r²SCAN run on interstitial N at the coincidence interface of Si-terminated CoSi2(111) with N-terminated wurtzite AlN(000-1), areal solute density 1/1.10 nm⁻², commensurate 9:13 surface cells, θ = 13.9°, ε(AlN) = 0.7%, 0.7% (remark: not checked against measurements; an idealized interface, with no sites tried inside the AlN; the conductor would break within itself first; includes a transfer of charge that parted faces wouldn't have) finished: free-surface segregation energy from its most stable form, which pushes one Co off its site into an interstice, in bulk CoSi2 (negative if bound) (solute on the AlN fracture surface) = -1.42 eV